DFT results

CoNiMn2 (P4/mmm) by DFT (r2SCAN) (remark: doubtful) -> energy of mixing ΔE_mix (reference states: NiMn and CoMn, both in space group Pm-3m) -39.67 meV atom⁻¹